Within TM, a sheet of Ni2SnTe2 (bilayer, 180° twist, Te on top of Te) is found to have a work function of 4.9 eV.
A sheet of MnSeTe was studied in HSE03 (remark: doubtful), where its work function equals 4.9 eV.
Within r2SCAN+D3(BJ), a sheet of Ni2AsSe2 (two monolayers stacked with a 180° twist, selenium above arsenic) is found to have a work function of 5.4 eV.
A sheet of FeCl2 (bilayer, 180° twist, Cl on top of Cl) was studied in r2SCAN, where its work function equals 5.4 eV.